Calculated properties

formula & space group & case & functional & remark & result \\
\hline
BaCaMnO$_{4}$ & No. 107 & uniaxially strained by +1.5% along [001], zero transverse strain & r2SCAN+rVV10 & - & largest spin moment on one atom 2.551 μB \\
Pt$_{6}$Ga$_{8}$Si & No. 148 & - & DFT-LDA & - & density of states within about 0.4 eV of the Fermi level 0.217 states/eV per atom \\
Ni2PtSi & Pmma & - & MACE-MPA-0 (machine-learned potential) & without LO-TO splitting & top optical phonon 305 cm⁻¹ \\
BaMnAs & No. 129 & - & GGA-PBEsol & - & energy of formation -0.6 eV per atom \\